Computed values

When RbAgI2 in #164 (at 3 GPa) is calculated with PET-MAD-S 1.6 (machine-learned potential), the lowest optical phonon at the zone centre (negative if imaginary) is 66.81 cm⁻¹.
When Sr4Bi2PN in #38 is calculated with MACE-MPA-0 (machine-learned potential), the lowest optical phonon at the zone centre (negative if imaginary) is -95.32 cm⁻¹.
We ran PBE+D3(BJ)-ATM on GaN in P63/mmc and found that its lowest optical phonon at the zone centre (negative if imaginary) is -354.6 cm⁻¹, its mean electronic relative permittivity is 6.550 and its long-wavelength refractive index (mean over directions) is 2.559. Measurements on GaN (wurtzite, P63mc) find an electronic permittivity of 5.47 (300 K) and a refractive index of 2.33 (visible range).
We ran DFT (r2SCAN) on ZrW3C4 in #166 and found that its lowest optical phonon at the zone centre (negative if imaginary) is -73.15 cm⁻¹.
When rhombohedral Al4C3 is calculated with vdW-DF, the lowest optical phonon at the zone centre (negative if imaginary) is 172.5 cm⁻¹.
When Pb3SiO in Pm-3m is calculated with SevenNet-l3i5 (machine-learned potential), the lowest optical phonon at the zone centre (negative if imaginary) is -149.3 cm⁻¹.
When TaWMoN3 in R3 (+1.5% biaxial strain in the (0001) plane, other dimensions held) is calculated with DFT-PBE, the lowest optical phonon at the zone centre (negative if imaginary) is 137.8 cm⁻¹.
We ran DFT-PBE on BaCaLuAsO6 in F-43m and found that its lowest optical phonon at the zone centre (negative if imaginary) is -123.8 cm⁻¹.
We ran MACE-MPA-0 (machine-learned potential) on Pt4GeSi3 in #160 and found that its lowest optical phonon at the zone centre (negative if imaginary) is -66.61 cm⁻¹.
We ran DFT-PBEsol on TaNbS8 in #89 and found that its lowest optical phonon at the zone centre (negative if imaginary) is 147.0 cm⁻¹.
We ran PET-OMAD-S (machine-learned potential) on HfZrC2 in #123 (-4.5% uniaxial deformation along [100], cell otherwise fixed) and found that its lowest optical phonon at the zone centre (negative if imaginary) is 173.6 cm⁻¹.
We ran DFT-PBEsol on vacancy-ordered double perovskite Cs2HfI6 and found that its lowest optical phonon at the zone centre (negative if imaginary) is 14.37 cm⁻¹, its mean electronic relative permittivity is 4.508, its long-wavelength refractive index (mean over directions) is 2.123 and its birefringence (extraordinary less ordinary index) is 0.000.
We ran MACE-MPA-0 (machine-learned potential) on Ca2TiSnO6 in #123 and found that its lowest optical phonon at the zone centre (negative if imaginary) is -217.1 cm⁻¹.
We ran DFT-PBEsol on hydrophilite (CaCl2) (+1% equibiaxial strain in (100)) and found that its lowest optical phonon at the zone centre (negative if imaginary) is 44.54 cm⁻¹, its mean electronic relative permittivity is 2.879 and its long-wavelength refractive index (mean over directions) is 1.697. As measured, unstrained CaCl2 (Pnnm) has a refractive index of 1.52 (at 589 nm, 298 K).
We ran DFT-PBEsol on a free-standing 2D crystal of RuBr3 and found that its lowest optical phonon at the zone centre (negative if imaginary) is 64.41 cm⁻¹.
When V4MoCAs4 in #156 is calculated with PET-OMat-S (machine-learned potential), the lowest optical phonon at the zone centre (negative if imaginary) is 80.64 cm⁻¹.